Calculated properties

1. gas-phase dissociative ionization e⁻ + BMe2(SiCl3) → BMe2 + SiCl3⁺ + 2 e⁻: r2SCAN-D4//ωB97X-D3(BJ) (remark: not checked against measurements) 0 K thermochemical threshold energy 11.49 eV
2. IrCl* on Ir(111): optB88-vdW//rev-vdW-DF2 (remark: the same calculation in rev-vdW-DF2 missed its lab check) reaction energy of formation from solid iridium, gaseous HCl and gaseous H2 -0.10 eV
3. aqueous Si-Si bond oxidation by H2O2 with added HCl in the Si(OH)3-SiH3 cluster used to model silicon, multi-step oxidation pathway, 3 extra explicit waters, 1 mol L⁻¹ pre-associated etchant: B3LYP-D4/C-PCM (remark: this method missed its lab check) ΔG(lower → upper point) at T = 25 °C using the barrier-determining pair from ωB97M-V 71.2 kJ mol⁻¹
4. Si1 Ti1 [Pnma, orthorhombic], bound C–vacancy pair, with the vacancy on the Ti site,, C coordinated by 2 Si and 3 Ti, vacancy formation energy included, C referenced to diamond and removed Ti to elemental Ti: RPBE on rescaled r2SCAN geometries (remark: not checked against measurements) dissolution energy neglecting zero-point vibrations 4.24 eV
5. V_O with added H near the a-Al2O3/a-InGaZnO4 interface, a-InGaZnO4 side of interface 1, d = 0.2 Å: HSE06 hybrid DFT (remark: one site in one model; the passivant doesn't stay bonded at the defect; its depth differs with its charge; this method missed its lab check) isotropic 69Ga hyperfine parameter at the most spin-polarized atom in charge state +2 3449.0 MHz
6. amorphous 1:3:2 indium-gallium-zinc oxide, O atom (bonded to 1 Ga and 3 Zn; 1.96 Å from the defect) at an O vacancy holding one H (charge -1; as H on metal; the missing O was bonded to 1 In, 1 Ga and 2 Zn; nearest metals Ga at 1.5 Å, Zn at 1.9 Å, Zn at 2.6 Å, In at 2.7 Å and Ga at 3.6 Å): r2SCAN meta-GGA (remark: not checked against measurements; a learned potential made the glass; it may ionize in a larger cell; metals trap two of the electrons, and in HSE06 such forms are almost never as stable as charge +1; without the cell's charged background, about 0.2 eV higher per unit of positive charge; with the core hole its sign may differ) initial-state O 1s binding energy relative to the average for oxygen in the defect-free film -0.53 eV, O 1s binding energy shift in the initial-state approximation, relative to the same atom without the defect -0.10 eV
7. N1 Zr1 [Fm-3m, cubic], manganese at an interstitial site: PBEsol on r2SCAN geometries (remark: not checked against measurements) Mn defect formation energy (reference: elemental bulk Mn) 6.64 eV
8. magnesium and zirconium co-doped GaN, rocksalt phase, at 25% and 25% of the cation sites, respectively, no applied stress, one SQS realization with cell contents Ga24Mg12Zr12N48: r2SCAN+rVV10 (remark: not checked against measurements) a-axis length 4.366 angstrom